Calculated properties

(110) WNi₃Zn₂ surface (P4/mmm), 11.3 Å film; r²SCAN+rVV10; average DOS within approximately ±0.2 eV of the Fermi level: 0.556 states/eV per atom